Calculated properties

transition-state theory on HSE06-D3(BJ)//r²SCAN+rVV10 gives the reaction N-H* + HfCpCl3 → N-HfCl3* + CpH (HfCpCl3 = trichloro(cyclopentadienyl)hafnium) on amorphous Si$_{3}$N$_{4}$ film surface with NH$_{2}$ and NH site densities of 4.3 and 4.3 nm⁻², respectively (1.16 nm² cell, gas at 10 Pa) (remark: r2SCAN+rVV10 missed its lab check on sticking probabilities; its edge-sharing tetrahedra may be unusually reactive; one patch of a glass that a learned potential made; the slab has a lower form; with estimated vibrations) a log10 of the first-order rate constant for reaction of the adsorbed species, in s⁻¹, at 250 °C of -4.3. transition-state theory on optB88-vdW//r²SCAN+rVV10 gives the reaction [C2H3O2]* + HfCl4 → Cl* + [C2H3O2]HfCl3 at a full inhibitor layer of acetic acid (bound by AcOH + OH* → C2H3O2* + H2O; 0.7 per nm²) on methylated amorphous SiO2 (a model of SiOCH), with 2.8 Si-CH3 and 1.4 OH per nm² (1.45 nm² cell, gas at 10 Pa) (remark: not checked against measurements; one patch of a glass that a learned potential made; the slab may have a lower form; with estimated vibrations) a log10 of the first-order rate constant for reaction of the adsorbed species, in s⁻¹, at 250 °C of -0.9. transition-state theory on optB88-vdW//r²SCAN+rVV10 gives the reaction Ru(PhEt)(Et-chd·H)* + H2 → RuH(PhEt)* + Et-chd·H2 on a-Al$_{2}$O$_{3}$ (OH coverage 7.2 nm⁻²) after O-H(surf) + Ru(PhEt)(Et-chd)(g) → O-Ru(PhEt)(Et-chd·H)(surf) (1.11 nm² cell, gas at 10 Pa) (remark: not checked against measurements; a higher saddle may lie on the way; a lower path may exist; its electronic state is in doubt; one patch of a glass that a learned potential made; the slab has a lower form; with estimated vibrations) a log10 of the first-order rate constant for reaction of the adsorbed species, in s⁻¹, at 250 °C of -2.0. transition-state theory on optB88-vdW//r²SCAN+rVV10 gives the reaction BuSH → SBu* + H* (by S-H scission, opening one of the surface's Si-Si bonds; BuSH = butanethiol) on 2×1-reconstructed Si(100) with both atoms of each dimer terminated by one Cl apiece (1.18 nm² cell, gas at 10 Pa) (remark: r2SCAN+rVV10 missed its lab check on sticking probabilities; with estimated vibrations) a log10 of the first-order rate constant for reaction of the adsorbed species, in s⁻¹, at 250 °C of -3.1.